Calculated properties

We ran DFT (r2SCAN) on Fe5Ge (space group P-3m1) and found that its shear modulus is 47 GPa and its Young's modulus is 129 GPa.
We ran DFT (r2SCAN) on the (201) surface of BaSrCu2O4 (space group P4/mmm) and found that its surface energy γ is 0.9 J/m².
We ran hybrid DFT (HSE06) on Nd3Cu3Bi4 (space group I-43d) (remark: 4f levels left out) and found that its calculated lowest direct bandgap is 0.58 eV.
When Hf2NiAs (space group P2_1/m) is calculated with DFT (r2SCAN), the calculated band-gap energy is 0.0 eV.
We ran DFT (r2SCAN) on Y2FeCo2 (space group Cmce) and found that its net magnetization is 0.0 μB per atom.
We ran DFT (r2SCAN) on Ba4Ta4O11 (001) (space group P4/mmm) and found that its WF is 1.8 eV.
We ran DFT (r2SCAN) on CaMgTe2 (space group R-3m) and found that its atomic volume is 29 Å³/atom.
When B2 YIr (space group Pm-3m) is calculated with DFT (r2SCAN) (remark: the magnetic order is undecided), the net magnetization is 0.0 μB per atom.
We ran DFT (r2SCAN) on Sc3ZnGa2 (10-12) (space group P-3m1) and found that its surface energy γ is 1.6 J/m².
When Fe2P2O7 (space group P-1) is calculated with PBEsol+DMFT at 600 K, the proportion of states on the magnetic ions at that gap's poorer edge is 85 %.
When the (011) surface of Y3Cu9Al2 (space group Immm) is calculated with DFT (r2SCAN), the WF is 4.0 eV.
We ran r2SCAN+rVV10 on CuNb2S4 (space group P3m1) and found that its crystal density is 5.05 g/cm3, its decomposition energy ΔE_d (compound minus competing phases) is 33 meV per atom, its cohesive energy is 5.39 eV/atom and its N(E_F) is 0.36 per eV per atom.